* S [Cmme], at 1 GPa: r2SCAN+D3(BJ) lowest zone-center optical phonon frequency (negative if imaginary) 78.43 cm-1
* SnGaTi<sub>4</sub> [P-6m2], -1.5% equibiaxial strain in (11-20): PET-OMAD-S (machine-learned potential) lowest zone-center optical phonon frequency (negative if imaginary) 66.25 cm-1
* BaRhGa [P4/nmm]: r²SCAN lowest zone-center optical phonon frequency (negative if imaginary) 60.14 cm-1
* WGaScO<sub>6</sub> [P-31c]: GGA-PBEsol lowest zone-center optical phonon frequency (negative if imaginary) 65.85 cm-1, average electronic part of the relative permittivity 5.710, isotropically averaged refractive index n(λ → ∞) 2.390, double refraction (n<sub>e</sub> − n<sub>o</sub>) -0.224
* AlZnTi [P-6m2]: DFT-LDA lowest zone-center optical phonon frequency (negative if imaginary) 112.8 cm-1
* ordered Y<sub>3</sub>CdAl<sub>0.5</sub>In<sub>1.5</sub> [I4mm]: r²SCAN lowest zone-center optical phonon frequency (negative if imaginary) 54.56 cm-1
* InAl<sub>3</sub>P<sub>3</sub>Bi [P3m1]: PET-MAD-S 1.6 (machine-learned potential) lowest zone-center optical phonon frequency (negative if imaginary) 43.31 cm-1
* InAl4As2Sb3 [Cm], +1% uniaxial strain along [010]: PET-OMAD-S+D3(BJ) (machine-learned potential) lowest zone-center optical phonon frequency (negative if imaginary) 38.94 cm-1